{"compound": "orthorhombic tungsten cobalt boride (W2CoB2)", "space_group": "Immm", "system": "(1 0 0) facet, 4.7 Å film", "method": "DFT (PBEsol)", "mean nearest-neighbour (NN) spacing [angstrom]": 2.046, "geometric slab thickness excluding atomic radii [angstrom]": 3.092, "smallest interatomic separation [angstrom]": 1.809}
{"compound": "rhombohedral BP (boron monophosphide)", "space_group": "R-3m", "system": "(11-20) facet, 8.1 Å film", "method": "DFT (PBE)", "mean nearest-neighbour (NN) spacing [angstrom]": 1.818, "geometric slab thickness excluding atomic radii [angstrom]": 6.783, "smallest interatomic separation [angstrom]": 1.657}
{"compound": "monoclinic vanadium nickel telluride (VNi3Te8)", "space_group": "C2/m", "system": "ultrathin sheet, 2 layers", "method": "rVV10", "mean nearest-neighbour (NN) spacing [angstrom]": 2.622, "thickness excluding van der Waals radii [angstrom]": 9.036, "mean interlayer distance [angstrom]": 5.740}
{"compound": "fluorite-type nickel disilicide", "system": "(1 1 1) facet, 12.6 Å film", "method": "DFT (PBE)", "mean nearest-neighbour (NN) spacing [angstrom]": 2.336, "geometric slab thickness excluding atomic radii [angstrom]": 10.77, "smallest interatomic separation [angstrom]": 2.318}
{"compound": "RhSi", "space_group": "P21/c", "system": "(010) surface, 4.6 Å film", "method": "DFT (PBE)", "mean nearest-neighbour (NN) spacing [angstrom]": 2.377, "geometric slab thickness excluding atomic radii [angstrom]": 2.820, "smallest interatomic separation [angstrom]": 2.363}
{"compound": "InAlO3", "space_group": "P63/mmc", "system": "(10-10) surface, 8.5 Å film", "method": "DFT (PBEsol)", "mean nearest-neighbour (NN) spacing [angstrom]": 1.906, "geometric slab thickness excluding atomic radii [angstrom]": 7.662, "smallest interatomic separation [angstrom]": 1.752}
{"compound": "orthorhombic Fe-Co-Ni compound Fe2CoNi", "space_group": "Pmma", "system": "(1 0 0) facet, 7.0 Å film", "method": "DFT (PBEsol)", "mean nearest-neighbour (NN) spacing [angstrom]": 2.441, "geometric slab thickness excluding atomic radii [angstrom]": 5.256, "smallest interatomic separation [angstrom]": 2.431}
{"compound": "tetragonal Bi2O2Se (bismuth oxyselenide)", "space_group": "I4/mmm", "system": "(1 0 0) facet, 7.7 Å film", "method": "DFT (PBEsol)", "mean nearest-neighbour (NN) spacing [angstrom]": 2.311, "geometric slab thickness excluding atomic radii [angstrom]": 6.049, "smallest interatomic separation [angstrom]": 2.092}
{"compound": "orthorhombic TaVNbWO8", "space_group": "Imm2", "system": "(1 0 0) facet, 10.0 Å film", "method": "DFT (PBEsol)", "mean nearest-neighbour (NN) spacing [angstrom]": 1.902, "geometric slab thickness excluding atomic radii [angstrom]": 9.258, "smallest interatomic separation [angstrom]": 1.737}
{"compound": "rhombohedral iron platinum silicide (FePtSi4)", "space_group": "R-3m", "system": "(11-20) facet, 3.8 Å film", "method": "DFT (PBEsol)", "remark": "doubtful", "mean nearest-neighbour (NN) spacing [angstrom]": 2.327, "geometric slab thickness excluding atomic radii [angstrom]": 2.115, "smallest interatomic separation [angstrom]": 2.214}
{"compound": "trigonal ordered CdS0.5Se0.5", "space_group": "P3m1", "system": "(11-20) facet, 4.2 Å film", "method": "r2SCAN meta-GGA", "mean nearest-neighbour (NN) spacing [angstrom]": 2.500, "geometric slab thickness excluding atomic radii [angstrom]": 2.713, "smallest interatomic separation [angstrom]": 2.468}
{"compound": "Ti2SiGe", "space_group": "Pmn21", "system": "(100) surface, 9.2 Å film", "method": "r2SCAN meta-GGA", "mean nearest-neighbour (NN) spacing [angstrom]": 2.494, "geometric slab thickness excluding atomic radii [angstrom]": 7.689, "smallest interatomic separation [angstrom]": 2.436}
{"compound": "WN", "space_group": "P63mc", "system": "(10-10) surface, 5.0 Å film", "method": "DFT (PBEsol)", "mean nearest-neighbour (NN) spacing [angstrom]": 1.907, "geometric slab thickness excluding atomic radii [angstrom]": 3.451, "smallest interatomic separation [angstrom]": 1.907}
{"compound": "rock salt sodium fluoride", "space_group": "Fm-3m", "system": "(0 0 1) facet, 11.4 Å film", "method": "r2SCAN meta-GGA", "mean nearest-neighbour (NN) spacing [angstrom]": 2.283, "geometric slab thickness excluding atomic radii [angstrom]": 9.168, "smallest interatomic separation [angstrom]": 2.278}
{"compound": "Mn-Co-Al compound MnCoAl2", "system": "(110) slab, about 8 Å thick, with In for the outermost Al", "method": "DFT (PBEsol)", "mean nearest-neighbour (NN) spacing [angstrom]": 2.467, "thickness excluding van der Waals radii [angstrom]": 7.063, "substituent–host nearest-neighbor distance in the film [angstrom]": 2.541}
{"compound": "scheelite-type calcium wolframate", "system": "(0 0 1) facet, 11.5 Å film", "method": "DFT (PBE)", "mean nearest-neighbour (NN) spacing [angstrom]": 1.905, "geometric slab thickness excluding atomic radii [angstrom]": 10.56, "smallest interatomic separation [angstrom]": 1.781}
{"compound": "PtPdCu2", "space_group": "C2/m", "system": "(010) surface, 4.1 Å film", "method": "DFT (PBE)", "mean nearest-neighbour (NN) spacing [angstrom]": 2.580, "geometric slab thickness excluding atomic radii [angstrom]": 2.701, "smallest interatomic separation [angstrom]": 2.491}
{"compound": "rhombohedral ordered Mg0.5Zn0.5O", "space_group": "R-3m", "system": "(11-20) facet, 9.0 Å film", "method": "DFT (PBEsol)", "mean nearest-neighbour (NN) spacing [angstrom]": 2.038, "geometric slab thickness excluding atomic radii [angstrom]": 7.441, "smallest interatomic separation [angstrom]": 1.993}
{"compound": "cubic cesium palladium fluoride (Cs2PdF6)", "space_group": "Fm-3m", "system": "(1 1 0) facet, 6.3 Å film", "method": "DFT (PBEsol)", "mean nearest-neighbour (NN) spacing [angstrom]": 2.164, "geometric slab thickness excluding atomic radii [angstrom]": 5.529, "smallest interatomic separation [angstrom]": 1.912}
{"compound": "hexagonal rhenium diboride", "space_group": "P63/mmc", "system": "(10-10) facet, 10.0 Å film", "method": "DFT (PBEsol)", "mean nearest-neighbour (NN) spacing [angstrom]": 1.913, "geometric slab thickness excluding atomic radii [angstrom]": 8.060, "smallest interatomic separation [angstrom]": 1.720}
{"compound": "Ti2C", "space_group": "Fd-3m", "system": "(001) surface, 8.6 Å film", "method": "DFT (PBE)", "mean nearest-neighbour (NN) spacing [angstrom]": 2.088, "geometric slab thickness excluding atomic radii [angstrom]": 6.643, "smallest interatomic separation [angstrom]": 2.075}
{"compound": "α-quartz silicon(IV) oxide", "space_group": "P3121", "system": "(0001) facet, 9.1 Å film", "method": "DFT (PBEsol)", "mean nearest-neighbour (NN) spacing [angstrom]": 1.595, "geometric slab thickness excluding atomic radii [angstrom]": 8.163, "smallest interatomic separation [angstrom]": 1.525}
{"compound": "wurtzite beryllium monoxide", "space_group": "P63mc", "system": "(10-10) facet, 7.0 Å film", "method": "DFT (PBEsol)", "mean nearest-neighbour (NN) spacing [angstrom]": 1.567, "geometric slab thickness excluding atomic radii [angstrom]": 5.374, "smallest interatomic separation [angstrom]": 1.504}
{"compound": "Pt-Ga compound PtGa", "system": "(001) slab, about 8 Å thick, with In for the outermost Pt", "method": "DFT (PBE)", "mean nearest-neighbour (NN) spacing [angstrom]": 2.618, "thickness excluding van der Waals radii [angstrom]": 7.500, "substituent–host nearest-neighbor distance in the film [angstrom]": 2.837}
{"compound": "TiTaSi4", "system": "(110) film, about 8 Å thick (on the ordered crystal's own axes), with Al for the outermost Si", "method": "DFT (PBEsol)", "mean nearest-neighbour (NN) spacing [angstrom]": 2.527, "thickness excluding van der Waals radii [angstrom]": 7.562, "substituent–host nearest-neighbor distance in the film [angstrom]": 2.602}
{"compound": "tetragonal Pd-Ni compound PdNi2", "space_group": "I4/mmm", "system": "(1 0 1) facet, 10.3 Å film", "method": "DFT (PBE)", "mean nearest-neighbour (NN) spacing [angstrom]": 2.462, "geometric slab thickness excluding atomic radii [angstrom]": 8.931, "smallest interatomic separation [angstrom]": 2.384}
{"compound": "hexagonal manganese palladium germanide (MnPdGe)", "space_group": "P-62m", "system": "(10-10) facet, 16.2 Å film", "method": "DFT (PBEsol)", "mean nearest-neighbour (NN) spacing [angstrom]": 2.537, "geometric slab thickness excluding atomic radii [angstrom]": 14.44, "smallest interatomic separation [angstrom]": 2.425}
{"compound": "Bi4Sb4SeS3Te8", "system": "ultrathin sheet", "method": "DFT (PBEsol)", "mean nearest-neighbour (NN) spacing [angstrom]": 2.912, "thickness excluding van der Waals radii [angstrom]": 7.342, "cell parameter a [angstrom]": 8.354, "average distance between Se and its 3 nearest neighbours [angstrom]": 2.862, "average distance between S and its 3 nearest neighbours [angstrom]": 2.744}
{"compound": "monoclinic HfO2", "space_group": "P21/c", "system": "(001) surface, 10.5 Å film", "method": "DFT (PBE)", "mean nearest-neighbour (NN) spacing [angstrom]": 1.999, "geometric slab thickness excluding atomic radii [angstrom]": 9.991, "smallest interatomic separation [angstrom]": 1.971}
{"compound": "tetragonal CdTeMoO6", "space_group": "P-421m", "system": "ultrathin sheet, 2 layers", "method": "PBE+D3(BJ)", "mean nearest-neighbour (NN) spacing [angstrom]": 1.867, "thickness excluding van der Waals radii [angstrom]": 16.99, "mean interlayer distance [angstrom]": 9.116}
{"compound": "HfZr3", "space_group": "P-6m2", "system": "(11-20) surface, 6.4 Å film", "method": "DFT (PBEsol)", "mean nearest-neighbour (NN) spacing [angstrom]": 2.961, "geometric slab thickness excluding atomic radii [angstrom]": 4.548, "smallest interatomic separation [angstrom]": 2.945}
{"compound": "tetragonal ordered Sc0.8In0.2N", "space_group": "I4/mmm", "system": "(1 1 0) facet, 4.5 Å film", "method": "r2SCAN meta-GGA", "mean nearest-neighbour (NN) spacing [angstrom]": 2.155, "geometric slab thickness excluding atomic radii [angstrom]": 2.397, "smallest interatomic separation [angstrom]": 2.125}